Simulation summary

When KBa2O6At [#148] is calculated with HSE06 (remark: without LO-TO splitting), the top zone-centre optical mode is 675 cm⁻¹. When Nb4Ir [#87] is calculated with HSE06 (remark: without LO-TO splitting), the top zone-centre optical mode is 271 cm⁻¹. When ZrTiTe4 [C2/m] (at 2 GPa) is calculated with rVV10 (remark: without LO-TO splitting), the top zone-centre optical mode is 241 cm⁻¹. When VCo3Al2 [#123] (-2.4% uniaxial strain along [001]) is calculated with PET-OMat-S (machine-learned potential) (remark: without LO-TO splitting), the top zone-centre optical mode is 368 cm⁻¹. When Nb2Co [I4/mcm] (+1.5% biaxial strain in the (110) plane) is calculated with PBEsol (remark: without LO-TO splitting), the top zone-centre optical mode is 305 cm⁻¹. When ZrPbO4 [#109] is calculated with PBEsol (remark: without LO-TO splitting), the top zone-centre optical mode is 716 cm⁻¹. We ran PBEsol on BeZnSeTe [#160] (+3% uniaxial strain along [1-100]) (remark: without LO-TO splitting) and found that its top zone-centre optical mode is 515 cm⁻¹. When In2Al2P3Sb [#160] (+2% biaxial strain in the (11-20) plane, other dimensions held) is calculated with r2SCAN (remark: without LO-TO splitting), the top zone-centre optical mode is 416 cm⁻¹. We ran SOGGA on In5As4Sb [#119] (+2.4% uniaxial strain along [001], other dimensions held) (remark: without LO-TO splitting) and found that its top zone-centre optical mode is 215 cm⁻¹. We ran GFN1-xTB (tight binding) on In4GaP4As [#119] (at 0.5 GPa) (remark: without LO-TO splitting) and found that its top zone-centre optical mode is 366 cm⁻¹. When Pt3SSe2Te3 [#156] is calculated with r2SCAN+rVV10 (remark: without LO-TO splitting), the top zone-centre optical mode is 282 cm⁻¹. When In3GaAl2N6 [#156] is calculated with PBEsol (remark: without LO-TO splitting), the top zone-centre optical mode is 779 cm⁻¹.